As for Si in the film (site 2, with 4 Ti, 2 Ge and 1 Si as neighbours) at a contact of amorphous Ti0.50(Si,Ge)0.50 on Si0.5Ge0.5, sample 21 / r2SCAN (VASP, relaxed) / energy change on segregation from the bulk: -1.16 eV / electron Schottky barrier shift ΔφBn: -0.00388 eV / volume increase due to the dopant: 3.98 Å3
adsorbed oxygen on a single-layer Be skin on Ni(111) (slab strained by -4.8%) / PET-MAD (a learned potential) / O adatom adsorption energy (1/4 ML): -5.18 eV / differential O adsorption energy from 1/4 to 1/2 ML: -5.24 eV / differential adsorption energy of oxygen on going from 1/2 to 1 monolayer: -3.36 eV / perpendicular O vibrational frequency at 1/4 ML: 506 cm^-1
Ga hopping along Si⁰-Si¹⁺-O at a Si(111)/SiO2 interface, model A (entry 40: Si-Si 2.33 Å, Si-O-Si 140°) / PET-MAD (a learned potential) / reaction energy ΔE for the diffusion step: -0.519 eV / hopping barrier: 0.434 eV
Mo Σ5(310) GB with interstitial C (site 2) and substitutional C (large-volume site) in a 3× supercell / PET-MAD (a learned potential) / segregation energy per defect: 0.000861 eV / excess volume ΔV/A: 0.385 Å
a Σ3 twist (110) grain boundary in Mo with its tight atom taken out / PET-MAD (a learned potential) / segregation energy per defect: -0.265 eV / grain boundary energy: 2.46 J/m² / excess volume ΔV/A: 0.533 Å
Sb for Si in plane 3 (site 1, with 4 Si as neighbours) at a contact of amorphous Ti0.50Si0.50 on Si, sample 17 / r2SCAN (VASP, relaxed) / energy change on segregation from the bulk: -0.368 eV / electron Schottky barrier shift ΔφBn: -0.428 eV / volume increase due to the dopant: 9.23 Å3
adsorbed oxygen on a single-layer Mo skin on Pt(111) (slab strained by -2.5%) / r2SCAN (VASP) / O adatom adsorption energy (1/4 ML): -4.15 eV / differential O adsorption energy from 1/4 to 1/2 ML: -4.15 eV
O2 on O-precovered Os(0001) (θO = 3/8 ML, O away from the pair) / PET-MAD (a learned potential) / O2 dissociation barrier: 0.00 eV / energy of dissociative adsorption of O2: -5.88 eV